r²SCAN+rVV10 run on shorted KNbO₃ FeCAP (P4mm phase, (001) orientation) with SrO-terminated SrNbO₃(001) on both sides, 17 cation planes thick, ending in NbO2, cubic perovskite SrNbO3 strained to fit the film, abrupt single-domain model, at the interface that the polarization points away from (remark: not checked against measurements) finished: 2D density of Nb(film)···O(electrode) close contacts = 6.3 per nm², d_min(Nb_film–O_electrode) = 2.17 Å, mean separation of film Nb and electrode O atoms in contact across the interface = 2.17 Å, 2D density of O(film)···Sr(electrode) close contacts = 25.4 per nm², d_min(O_film–Sr_electrode) = 2.64 Å, mean separation of film O and electrode Sr atoms in contact across the interface = 2.64 Å
r²SCAN + Landauer transport run on bcc W(110) / Rh2Si-terminated MnP-type RhSi(101) junction, listed bottom to top, common cell with 11:3 surface unit cells, peak strain 2.2%, successive crystals' close-packed directions rotated 4° (remark: this method missed its lab check on sharp joins of pure metals; an idealized interface; may not be converged; sensitive to the cell, as the crystal has few channels) finished: RA = 5.68 fΩ m², mean electron reflectance for upward incidence from the lower W = 85.7 %, R̄ for electrons incident from the upper RhSi = 43.1 %, Landauer conductance divided by cross-sectional area = 0.1135 ×10¹⁵ S/m²
r²SCAN+rVV10//rev-vdW-DF2 run on CpH adsorbed on Sc/Si-terminated ScSi(010) (axes c < a < b) (remark: the same calculation in rev-vdW-DF2 missed its lab check) finished: adsorption energy E_ads (negative = bound) = -1.50 eV, formation energy relative to CH₄(g) and H₂(g) = 5.27 eV
transition-state theory on rev-vdW-DF2//r²SCAN+rVV10 run on a-TiO₂ with an OH site density of 4.1 sites/nm², reaction O-H* + Ru(EtCp)2 → O-Ru(EtCp)* + EtCpH (Ru(EtCp)2 = bis(ethylcyclopentadienyl)ruthenium) at a full inhibitor layer of aniline (bound by aniline + OH* → C6H6N* + H2O; 2.7 per nm²), 10 Pa gas pressure, 1.46 nm² cell (remark: not checked against measurements; one patch of a glass that a learned potential made; with estimated vibrations) finished: log10 of the site-normalised net rate (s⁻¹) at 150 °C, parallel reactions not considered = -21.0, log10 of the site-normalised net rate (s⁻¹) at 250 °C, parallel reactions not considered = -17.3, log10 of the site-normalised net rate (s⁻¹) at 350 °C, parallel reactions not considered = -14.8
r²SCAN molecular dynamics run on bare (1̄11)-oriented monoclinic HfO₂ surface, recoil ejection of Hf from the surface, Hf atom 0.91 Å below the topmost atom, with 6 Hf-O bonds to the surface, 17.38 eV recoil along the outward surface normal, 1.31 nm² cell, 0 K, single trajectory finished: outward z-displacement of Hf at time 143.48 fs = 3.53 Å, outward z-displacement of Hf at time 187.42 fs = 4.00 Å, outward z-displacement of Hf at time 246.3 fs = 4.51 Å
RPBE on rescaled r²SCAN geometries run on Al₃Ti (titanium trialuminide) [I4/mmm], unsupported (101) film with a thickness of 0.79 nm, made, D022 structure, 9 atomic layers, both faces Al-terminated and cut 0.87 Å above the next Al layer (remark: not checked against measurements) finished: formation energy per atom relative to the bulk compound at 0 K (chemical potential of excess atoms taken from aluminum metal) = 0.365 eV per atom, surface energy per nominal area at 0 K (excess atoms referenced to Al metal) = 1.43 J m-2
RPBE on r²SCAN+rVV10 geometries run on one titanium atom on free-standing monolayer 1H-WS₂ with one tungsten vacancy (remark: the same calculation in r2SCAN+rVV10 missed its lab check) finished: −ΔE_ads at the most stable site, relative to the free atom = 11.35 eV, energy change from an adatom on the pristine sheet to the most stable site = -9.81 eV
HSE06 on r²SCAN+rVV10 geometries run on Li and V co-doped wurtzite AlN (4.17% and 4.17% of cation sites, respectively), cell and ions relaxed to zero stress, single Al₄₄Li₂V₂N₄₈ SQS cell (remark: this method missed its lab check) finished: calculated band gap (counting any defect levels) = 2.24 eV
DFT (r2SCAN) run on TaN [P-6m2], O migration by the interstitial mechanism, at the highest saddle for diffusion along [001], O next to 3 N and 6 Ta (remark: rough, from a coarse k-mesh) finished: defect relaxation volume = 7.9 Å3
HSE06 on r²SCAN+rVV10 geometries run on wurtzite GaN with Y on 8.33% of the cation sites, stress-free, one quasi-random Ga44Y4N48 cell, lowest unconstrained path found for polarization reversal in 48 formula units (remark: not checked against measurements) finished: switching barrier Eb = 92.5 meV per formula unit
scalar-relativistic r²SCAN run on Cr + Br system (two neutral atoms in free space), screened-to-unscreened ratio of the internuclear potential, for the lowest state found (remark: not checked against measurements) finished: screening function at r = 1.2 Å = 0.00474, screening function at r = 1.3 Å = 0.00327, screening function at r = 1.4 Å = 0.00219, screening function at r = 1.5 Å = 0.00138, screening function at r = 1.6 Å = 0.000780, screening function at r = 1.8 Å = -2.14e-07
scalar-relativistic MP2 run on Y + Cs system (two neutral atoms in free space), lowest electronic state found, relative to the separated-atom limit (remark: not checked against measurements; less sure, as one determinant describes the pair poorly) finished: V(r = 2.4 Å) = 2.608 eV, V(r = 2.6 Å) = 1.486 eV, V(r = 2.8 Å) = 0.900 eV